DFT results

NbOBrI2 (C2/m), Mo substituting for Nb, 1 in 6 by PBEsol -> M<sub>tot</sub> per cell 1 μB, maximum spin magnetic moment on a single atom 0.855 μB